Simulation summary

At the LAK on r²SCAN geometries level, an In atom (bonded to 5 O; 3.76 Å from the defect) at an O vacancy holding one H (charge -1; as H on metal; the missing O was bonded to 2 In and 1 Ga; nearest metals Ga at 1.9 Å, In at 2.0 Å, In at 3.1 Å, Zn at 3.1 Å and In at 3.8 Å) in amorphous InGaZnO4 of low density (4.75 g/cm³) (remark: such values missed their lab check, which had only other elements; a learned potential made the glass; it may ionize in a larger cell; metals trap two of the electrons, and in HSE06 such forms are almost never as stable as charge +1) shows an indium-115 quadrupolar coupling C_Q of -127 MHz.